Crystal  Symmetry  System  Functional  Remark  Result  expt.
NaTlGeF6  F-43m  (110) facet, 11.7 Å film  PBEsol  -  ionization potential 7.5 eV  -
Hf2Zr2CN3  P-3m1  (11-20) facet, 6.3 Å film  PBEsol  -  density of states within about 0.2 eV of the Fermi energy 0.651 states/eV per atom  -
2H-tin disulfide  P-3m1  -  r²SCAN+D3(BJ)-ATM  -  volume 23 Å^3/atom  -
Fe2Co  -  (010) film, about 8 Å thick ({110} on the underlying cubic axes)  PBE  -  vacuum work function 4.9 eV  -
YCoGa5  P4/mmm  neutral gallium on the cobalt site (Ga_{Co}), 28-atom cell  PBE  -  average nearest-neighbor outward relaxation at the defect site 0.120 angstrom; maximum change in position of a host atom 0.121 angstrom  -
magnesium fluoride  Pa-3  (001) facet, 7.5 Å film  PBE0@PBE  -  computed energy band gap 8.4 eV  bulk MgF2 (P42/mnm): band gap 12.0 eV
PbCdSe2  R-3m  (11-20) facet, 6.2 Å film  PBEsol  -  average nearest-neighbor distance 2.711 angstrom; distance between the top and bottom atomic planes of the slab 4.258 angstrom; minimum nearest-neighbour distance 2.580 angstrom  -
germanium telluride  -  sheet  PBEsol  -  E_vac − E_CBM 3.5 eV  -
Al2In2PAs2Sb  Pmm2  -  revTPSS  -  volume 26 Å^3/atom  -
SnWTe4  P-6m2  Sb substituting for Te (next to 3 W), 25% Sb  rev-vdW-DF2  -  lattice parameter a 3.477 angstrom; cell length c 15.23 angstrom; average bond length at the dopant site (3 nearest neighbors) 2.793 angstrom; volume change per atom -5.400 %  -
YPtBi  F-43m  Co substituting for Pt, 1 in 8  r2SCAN  doubtful  substitution energy E_sub 2.4 eV  -
fcc aluminum  -  substitutional lead (Pb_{Al}), 3.7% Pb  PBE  -  density of states within about 0.4 eV of the Fermi energy 0.452 states/eV per atom  -